crystal & symmetry & case & theory & workfunction [eV] \\
\hline
GdAl(110) slab & Cmcm, No. 63 & outermost layer Gd, subsurface Al & r²SCAN & 2.97 \\
L21 Ni₂TaAl(100) slab & - & outermost layer 2 Ni, subsurface TaAl & r²SCAN & 4.69 \\
CePt₂B(10-10) slab & P6₂22, No. 180 & outermost layer a half-occupied layer of Pt, subsurface CeB & r²SCAN & 3.62 \\
Co₄Ni₃(011) slab & Immm, No. 71 & outermost layer Ni, subsurface Ni and Co & r²SCAN & 4.59 \\
LiSi₂B(101) slab & P4₂/nmc, No. 137 & outermost layer Li, subsurface 2 Si & r²SCAN & 3.85 \\
La3NiWO6S3 & P63/m & (10-10) surface, ending in S over S and La & r²SCAN & 5.16 \\
AgIn₃Sb₂Te₂(100) slab & P-4m2, No. 115 & outermost layer AgInSbTe, subsurface In₂SbTe & r2SCAN+rVV10 & 4.84 \\
V₄SiC₂(001) slab & Cmcm, No. 63 & outermost layer VSi, subsurface V & r²SCAN & 4.42 \\
SrPd₂Al₉(101) slab & I4₁/amd, No. 141 & outermost layer 2 Al, subsurface Pd & r²SCAN & 4.19 \\
NdZn2 & Imma & (101) surface, ending in Nd over Nd & r²SCAN & 2.64 \\
Y₄AuAl₁₂(111) slab & Im-3m, No. 229 & outermost layer 3 Al, subsurface Y₄Al₆ & r²SCAN & 4.23 \\
MgCr3(SO4)6 & R3 & (0001) surface, ending in Cr over 3 O, 3 O, 3 S, 3 O and MgO3 & r²SCAN & 7.57 \\
SrNiIn₄(010) slab & Cmcm, No. 63 & outermost layer a half-occupied layer of In, subsurface In & r²SCAN & 3.97 \\
Ba₄AuGa(101) slab & P4/mmm, No. 123 & outermost layer a half-occupied layer of AuGa, subsurface 2 Ba & r2SCAN+rVV10 & 2.95 \\
Sc₂Fe₃Al(10-11) slab & P6₃/mmc, No. 194 & outermost layer ScFe, subsurface Sc & r²SCAN & 3.14 \\
Sc₃Hf₂Si₄(001) slab & P4₁2₁2, No. 92 & outermost layer Sc, subsurface Sc and Si & r²SCAN & 3.16 \\
Ti₄C₃N(210) slab & Pm-3m, No. 221 & outermost layer Ti₂C₂, subsurface Ti₂CN & r²SCAN & 3.81 \\
LaMg₂Al₉(0001) slab & R-3m, No. 166 & outermost layer a half-occupied layer of Al, subsurface Mg & r²SCAN & 4.00 \\
Hf2TiPd4As4 & Pm & (001) surface, ending in Hf over As, Pd, Pd, As, Hf and Ti & r²SCAN & 3.94 \\
La2AuGaAl6 & P4mm & (112) surface, ending in AuGa over La2Al4 & r²SCAN & 3.96 \\
LuGa₂(103) slab & Imma, No. 74 & outermost layer Lu, subsurface 2 Ga & r²SCAN & 4.06 \\
SrC₁₈(0001) slab & P-62m, No. 189 & outermost layer 6 C, subsurface 6 C and Sr & r2SCAN+rVV10 & 3.97 \\
Y₂Fe₂Si₂C(20-1) slab & C2/m, No. 12 & outermost layer Si, subsurface Fe & r²SCAN & 4.86 \\
inverse Heusler Fe₂NiSi(100) slab & - & outermost layer a half-occupied layer of FeSi, subsurface FeNi & r²SCAN & 4.32 \\